Calculated properties

Formula, Space group, System, Method, net magnetization [μB/atom]
trigonal CoH2O2, P-3m1, -, HSE06, 0.60
tetragonal CrN, I4/mmm, (001) plane strained biaxially by -1.2%, GGA-PBEsol, 0.00